Calculations on TiN(001) in contact with ZrO2-terminated BaZrO3(001) with r2SCAN+rVV10 with HSE06 band edges yield an electron barrier of 0.926 eV.

With r2SCAN+rVV10 with HSE06 band edges, we obtain for Pnma Cr3C2(001) on I-42d AgAlTe2(103) (remark: this method failed a lab check: a barrier's change between two metals on one substrate) an electron barrier of 1.05 eV and a hole barrier of 0.911 eV.

With r2SCAN+rVV10 with HSE06 band edges, we obtain for In(101) on SiO2(100) (rutile structure) an electron barrier of 1.88 eV.

Calculations on I4/mcm TiSb2(112) on P42/mnm ZnF2(101) with r2SCAN+rVV10 with HSE06 band edges (remark: this method failed a lab check: a barrier's change between two metals on one substrate) yield an electron barrier of 1.31 eV and a hole barrier of 4.84 eV.

With r2SCAN+rVV10 with HSE06 band edges, we obtain for a tetragonal TiAl3(112) contact to orthorhombic AlInN2(010) [wurtzite (10-10)] (remark: this method failed a lab check: a barrier's change between two metals on one substrate) an electron barrier of 0.344 eV and a hole barrier of 2.17 eV.

Calculations on a monoclinic CuAl(001) contact to tetragonal BaTiO3(100) with r2SCAN+rVV10 with HSE06 band edges (remark: this method failed a lab check: a barrier's change between two metals on one substrate) yield an electron barrier of 0.138 eV and a hole barrier of 3.15 eV.

With r2SCAN+rVV10 with HSE06 band edges, we obtain for a tetragonal CrO2(100) contact to hexagonal CdSe(10-10) (remark: this method failed a lab check: a barrier's change between two metals on one substrate) an electron barrier of 1.27 eV and a hole barrier of 0.184 eV.

Calculations on the BeTe(001)–Gd3Si5 interface with r2SCAN with HSE06 band edges (remark: this method failed a lab check: a barrier's change between two contacts on one III–V crystal; this method failed a lab check: a barrier's change between two nitrides or other such compounds on Si or Ge; 4f levels left out) yield an electron barrier of 2.12 eV and a hole barrier of 0.283 eV.

Calculations on Fm-3m Au(111) on I-42m Zr3GeO8(001), fit 2 with r2SCAN+rVV10 with HSE06 band edges (remark: this method failed a lab check: a barrier's change between two metals on one substrate) yield an electron barrier of 1.72 eV and a hole barrier of 3.99 eV.

Experimentally, Zr on GaAs has a Schottky barrier for electrons of 0.77 eV (film, 1e+16 carriers per cm³, MOCVD-grown GaAs, metal deposited in UHV, I-V). Calculations on Zr on GaAs(001) with r2SCAN with HSE06 band edges (remark: this method failed a lab check: a barrier's change between two contacts on one III–V crystal; this method failed a lab check: a barrier's change between two nitrides or other such compounds on Si or Ge) yield an electron barrier of 0.0245 eV and a hole barrier of 1.20 eV.

With r2SCAN+rVV10 with HSE06 band edges, we obtain for a cubic NiMnSb(110) contact to orthorhombic SiB3(110) (remark: this method failed a lab check: a barrier's change between two metals on one substrate) an electron barrier of 1.02 eV and a hole barrier of 1.17 eV.

Calculations on P6/mmm LaCu2(0001) on Pbcm PbO(100) with r2SCAN+rVV10 with HSE06 band edges (remark: this method failed a lab check: a barrier's change between two metals on one substrate) yield an electron barrier of 0.0333 eV and a hole barrier of 2.87 eV.

With r2SCAN+rVV10 with HSE06 band edges, we obtain for a cubic Ag(111) contact to HfO2(011) [Pbca] (remark: this method failed a lab check: a barrier's change between two metals on one substrate) an electron barrier of 2.44 eV and a hole barrier of 3.57 eV.

Calculations on a cubic Au(111) contact to tetragonal KInTe2(100) with r2SCAN+rVV10 with HSE06 band edges (remark: this method failed a lab check: a barrier's change between two metals on one substrate) yield an electron barrier of 0.287 eV and a hole barrier of 1.32 eV.

Calculations on Pd(001) in contact with baddeleyite-structured ZrO2(−111) with r2SCAN+rVV10 with HSE06 band edges yield an electron barrier of 2.13 eV.

Calculations on a 4H-SiC channel with an amorphous Ca2La2O5 dielectric with r2SCAN with hybrid band edges (remark: a learned potential made the glass; this method failed a lab check: barrier for electrons) yield an electron barrier of -0.136 eV.

Calculations on a cubic ScRh3(100) contact to orthorhombic Bi2GeO5(100) with r2SCAN+rVV10 with HSE06 band edges (remark: this method failed a lab check: a barrier's change between two metals on one substrate) yield an electron barrier of 1.06 eV and a hole barrier of 2.47 eV.

Calculations on Cu(001) in contact with CaO(001) with r2SCAN+rVV10 with HSE06 band edges yield an electron barrier of 2.68 eV.

With r2SCAN+rVV10 with HSE06 band edges, we obtain for P63/mmc Ru(0001) on P42/nmc ZrO2(101) (remark: this method failed a lab check: a barrier's change between two metals on one substrate) an electron barrier of 1.90 eV and a hole barrier of 3.79 eV.

With r2SCAN+rVV10 with HSE06 band edges, we obtain for a cubic NdS(100) contact to orthorhombic BaZnOS(110), coincidence cell 2 (remark: this method failed a lab check: a barrier's change between two metals on one substrate; 4f levels left out) an electron barrier of 0.861 eV and a hole barrier of 2.52 eV.

Calculations on a hexagonal Mg(10-11) contact to trigonal Te(10-10) with r2SCAN+rVV10 with HSE06 band edges (remark: this method failed a lab check: a barrier's change between two metals on one substrate) yield an electron barrier of 0.161 eV and a hole barrier of 0.251 eV.

Calculations on a cubic Ag(111) contact to orthorhombic Ba3GeO(010) with r2SCAN+rVV10 with HSE06 band edges (remark: this method failed a lab check: a barrier's change between two metals on one substrate) yield an electron barrier of 0.635 eV and a hole barrier of -0.0549 eV.

With r2SCAN+rVV10 with HSE06 band edges, we obtain for a hexagonal Ti2AlC(0001) contact to cubic NaI(100) (remark: this method failed a lab check: a barrier's change between two metals on one substrate) an electron barrier of 0.245 eV and a hole barrier of 4.22 eV.

Calculations on a cubic Ag(111) contact to hexagonal GaS(0001) with r2SCAN+rVV10 with HSE06 band edges (remark: this method failed a lab check: a barrier's change between two metals on one substrate) yield an electron barrier of 0.306 eV and a hole barrier of 1.97 eV.

With r2SCAN+rVV10 with HSE06 band edges, we obtain for monolayer α-In2Se3 (tetrahedral In down) on RhTe2 (remark: this method failed a lab check: a barrier's change between two contacts, against spectra) an electron barrier of 0.975 eV and a hole barrier of 0.563 eV.

Calculations on a hexagonal Ru(0001) contact to orthorhombic Si2CN4(100) with r2SCAN+rVV10 with HSE06 band edges (remark: this method failed a lab check: a barrier's change between two metals on one substrate) yield an electron barrier of 3.12 eV and a hole barrier of 2.65 eV.

Calculations on Pd(111) in contact with Ta2O5(111) with r2SCAN+rVV10 with HSE06 band edges yield an electron barrier of 1.72 eV.

With r2SCAN with HSE06 band edges, we obtain for the InAs(001)–VSi2 interface (remark: this method failed a lab check: a barrier's change between two contacts on one III–V crystal; this method failed a lab check: a barrier's change between two nitrides or other such compounds on Si or Ge) an electron barrier of -0.348 eV and a hole barrier of 0.597 eV.

With r2SCAN+rVV10 with HSE06 band edges, we obtain for a cubic LaRu2(110) contact to cubic GaSb(110) (remark: this method failed a lab check: a barrier's change between two metals on one substrate) an electron barrier of 0.571 eV and a hole barrier of 0.0435 eV.

With r2SCAN+rVV10 with HSE06 band edges, we obtain for a tetragonal IrO2(110) contact to tetragonal K2HgO2(001) (remark: this method failed a lab check: a barrier's change between two metals on one substrate) an electron barrier of 2.53 eV and a hole barrier of 0.760 eV.

Calculations on a hexagonal NbN(10-10) contact to orthorhombic CaPtO3(011), coincidence cell 2 with r2SCAN+rVV10 with HSE06 band edges (remark: this method failed a lab check: a barrier's change between two metals on one substrate) yield an electron barrier of 1.59 eV and a hole barrier of 1.52 eV.

Calculations on the PdBi2–monolayer MoSSe (Se side down) interface with r2SCAN+rVV10 with HSE06 band edges (remark: this method failed a lab check: a barrier's change between two contacts, against spectra) yield an electron barrier of 0.494 eV and a hole barrier of 1.45 eV.